With an optimally tuned hybrid with spin-orbit coupling, we obtain for monoclinic LaTaO4 (P21/c, monoclinic) a calculated band gap of 5.61 eV.
Calculations on tetragonal HfOS (P4/nmm, tetragonal) with HSE06 hybrid DFT yield a calculated band gap of 1.96 eV.
Calculations on Mg3BN3 (P4/mmm) with HSE06 hybrid DFT yield a calculated band gap of 1.30 eV.
With r²SCAN+rVV10, we obtain for La2Se2S (Pnma) a calculated band gap of 0.78 eV.
Calculations on MgZn5O6 (P63cm) with HSE06 hybrid DFT yield a calculated band gap of 2.86 eV.
Calculations on tetragonal AcBiO2Te (I4mm, tetragonal) with HSE06 hybrid DFT yield a calculated band gap of 1.26 eV.
Calculations on monoclinic sodium gadolinium iodide (NaGdI4) (P2/c, monoclinic) with r2SCAN meta-GGA yield a calculated band gap of 2.56 eV.
Calculations on orthorhombic cesium indium bromide (Cs2InBr5) (Pnma, orthorhombic) with r²SCAN+rVV10 yield a calculated band gap of 2.43 eV.
With r2SCAN meta-GGA, we obtain for rhombohedral Ba7EuZr2Ti6O24 (R3m, rhombohedral) a calculated band gap of 0.14 eV.
With HSE06 hybrid DFT, we obtain for rhombohedral SrGeTe2 (R-3m, rhombohedral) a calculated band gap of 2.03 eV.
Calculations on rhombohedral ReSi3P3 (R3m, rhombohedral) with HSE06 hybrid DFT yield a calculated band gap of 0.81 eV.
Calculations on rhombohedral indium chromium oxide (InCrO3) (R-3, rhombohedral) with HSE06 hybrid DFT yield a calculated band gap of 3.76 eV.